DFT results

Formula & Case & Theory & Remark & C_Q (e²qQ/h) of ²H [MHz] & EFG asymmetry parameter η \\
\hline
melt-quenched amorphous InGaZnO₄ (quench rate 3 K/ps) & H atom (of a hydroxyl; nearest O at 0.992 and 1.79 Å; its O has Ga at 1.85 Å (which has 4 O), Ga at 2.14 Å (5 O)) at interstitial H (charge +1; as a hydroxyl; nearest metals Ga at 2.3 Å, Ga at 2.6 Å, In at 2.8 Å, In at 3.1 Å and In at 3.1 Å) & LAK on r2SCAN geometries & such values missed their lab check, which had only other elements; a learned potential made the glass & 0.212 & 0.10 \\